formula & space group & method & result \\
\hline
monoclinic Ga1 K1 O12 P4 & C2/m, monoclinic & r²SCAN & abs(CQ) for Ga 11.8 MHz; maximum gallium nuclear quadrupole resonance (NQR) frequency 6.50 MHz \\
tetragonal ordered Rb₀.₅Na₀.₅N₂ & I4₁/amd, tetragonal & r²SCAN & abs(CQ) for Na 3.80 MHz; maximum sodium nuclear quadrupole resonance (NQR) frequency 1.90 MHz; zz component of the N electric-field-gradient tensor in its principal axis system -4.98 ×10²¹ V/m²; (Vxx − Vyy)/Vzz at the N site 0.18; abs(CQ) for N 2.46 MHz; maximum nitrogen nuclear quadrupole resonance (NQR) frequency 1.95 MHz \\
monoclinic Ba2 Li2 Se5 U1 & C2/m, monoclinic & r2SCAN+rVV10 & abs(CQ) for Ba 38.9 MHz; maximum barium nuclear quadrupole resonance (NQR) frequency 19.8 MHz \\
monoclinic Ge2 Pd1 Sr8 & C2/m, monoclinic & r²SCAN & abs(CQ) for Ge 15.1 MHz; maximum germanium nuclear quadrupole resonance (NQR) frequency 2.39 MHz \\